crystal  symmetry  system  theory  remark  result
Ti4CN  I-4m2  -  AM05  -  average DOS within approximately ±0.4 eV of the Fermi level 0.577 states/eV per atom
Au2Cu2InSn3  P3m1  -  revPBE+D3(BJ)  -  average DOS within approximately ±0.4 eV of the Fermi level 0.310 states/eV per atom
R8 Ge  R-3  Sn substituting for Ge (site 1 of 2), 12.5% Sn  RPBE  doubtful: the cells may differ in a second way, such as a distortion that only some of them made, so their differences needn't come from the stated change  average DOS within approximately ±0.4 eV of the Fermi level 0.238 states/eV per atom
C15 CaAl2  Fd-3m  neutral Ca vacancy, 24-atom cell  PBEsol+D3(BJ)  -  average DOS within approximately ±0.4 eV of the Fermi level 0.541 states/eV per atom
orthorhombic VCr3C4  Pmmm, no. 47  -  DFT-PBEsol  -  average DOS within approximately ±0.4 eV of the Fermi level 0.893 states/eV per atom; electron spin polarization in an energy window around EF 27.02 %; maximum site-projected spin moment 0.858 μ_B
CaF2-type NiSi2  -  neutral Ni-on-Si antisite defect, 24-atom simulation cell  WC  -  average DOS within approximately ±0.4 eV of the Fermi level 0.302 states/eV per atom
monoclinic Mo2RuN3  Cc, no. 9  neutral vacancy on the Mo sublattice (site 2 of 2), 36-atom simulation cell  DFT-PBEsol  -  average DOS within approximately ±0.4 eV of the Fermi level 0.537 states/eV per atom
MnCoGa2  I4/mmm  neutral Mn-on-Co antisite, 32-atom cell  DFT-PBEsol  -  average DOS within approximately ±0.4 eV of the Fermi level 0.693 states/eV per atom; electron spin polarization in an energy window around EF -1.28 %; M_tot per cell 0.881 μ_B; maximum site-projected spin moment 2.554 μ_B
trigonal HfZrTiN3  P3m1, no. 156  F dopant on a N site (site 4 of 6), 5.56% F doping  DFT (LDA)  -  average DOS within approximately ±0.4 eV of the Fermi level 0.354 states/eV per atom
CuPt-ordered Ga2AsSb  R3m  Cd substituting for Ga (next to 1 As and 3 Sb), 1 in 14  DFT-PBE  -  average DOS within approximately ±0.4 eV of the Fermi level 0.139 states/eV per atom
Ti4Si3Ge  Fmmm  -  AM05  -  average DOS within approximately ±0.4 eV of the Fermi level 0.635 states/eV per atom
rock-salt VC  Fm-3m  -  DFT-PBE  -  average DOS within approximately ±0.4 eV of the Fermi level 0.552 states/eV per atom
3R-AgNiO2  R-3m  Ge substituting for Ni, 14.3% Ge  DFT-PBE  -  average DOS within approximately ±0.4 eV of the Fermi level 0.407 states/eV per atom; electron spin polarization in an energy window around EF 83.91 %; M_tot per cell 6.999 μ_B; maximum site-projected spin moment 0.898 μ_B
hexagonal TaMoS4  P-6m2, no. 187  Sb dopant on a Ta site, 8.33% Sb doping  r2SCAN+rVV10  -  average DOS within approximately ±0.4 eV of the Fermi level 0.223 states/eV per atom
monoclinic Zr5CN4  C2/m, no. 12  -  optB88-vdW  -  average DOS within approximately ±0.4 eV of the Fermi level 0.295 states/eV per atom
tetragonal CaPd2Si2  I4/mmm, no. 139  Ge dopant on a Si site, 1 of 10 replaced  DFT-PBEsol  -  average DOS within approximately ±0.4 eV of the Fermi level 0.512 states/eV per atom